compound & symmetry & system & theory & result \\
\hline
PbV$_{2}$O$_{6}$ & C2/m & - & r²SCAN & magnetic moment 0.0 μ_B/atom \\
MgSn$_{2}$O$_{5}$ & Cmcm & - & r²SCAN & magnetic moment 0.0 μ_B/atom \\
Se$_{8}$S & C2 & - & r²SCAN & modulus of rigidity (G) 7 GPa; Young's modulus E 18 GPa \\
YAlO$_{3}$ & Pnma & Li interstitial & r2SCAN, against HSE06's band edges & donor depth below E$_{c}$ 1.19 eV; deepest defect transition level, from the nearer of the VBM and CBM 1.19 eV \\
ordered TiGe$_{0.5}$Si$_{0.5}$ & P2$_{1}$/m & - & r²SCAN & bulk elastic modulus 145 GPa \\
CsCuSnO$_{3}$ & Cmcm & - & HSE & theoretical direct gap E$_{g}$^dir 2.24 eV; theoretical band gap with SOC 1.82 eV \\
MgZr3Sn3O13 & P63 & interstitial H & r2SCAN, against HSE06's band edges & donor depth below E$_{c}$ 0.87 eV; deepest defect transition level, from the nearer of the VBM and CBM 0.87 eV; formation energy of H_i⁺ at the VBM relative to H$_{2}$ gas -2.71 eV \\
ScNiCu$_{2}$ & Pmmn & - & r²SCAN & magnetic moment 0.0 μ_B/atom \\
FeVSi$_{2}$O$_{6}$(010) slab & Pbca & on: cation & r2SCAN+U & ΔE_O* (metal/metalloid ion site) -0.42 eV \\
NiGe$_{2}$ & Fm$\bar{3}$m & - & r²SCAN & formation enthalpy -0.1 eV/atom \\
Y$_{7}$Pd$_{2}$Au & Cmc2$_{1}$ & - & r²SCAN & formation enthalpy -0.6 eV/atom \\
InSb$_{2}$Se$_{3}$S$_{3}$ & P$\bar{3}$m1 & - & r2SCAN+rVV10 & volumetric mass density 4.95 g/cm^3; formation energy with respect to competing phases 114 meV/atom; cohesive energy (E$_{coh}$) 3.12 eV/atom; density of states at the Fermi level 0.08 per eV per atom \\